Computed values

compound  system  functional  contribution of the assigned motion to the band [%]
pristine Mo(110)  band of the skeletal bend at Si bonded to three F and Mo (mixed with the Mo-F stretch of F bonded to Mo and Si; the higher in wavenumber of 2 such; one mode per cell) at the reacting site before the step F* + SiF3* → SiF4 (earlier: SiF4 dissociates at its bond to F), supercell cross-section 1.1 nm²  r2SCAN+rVV10  44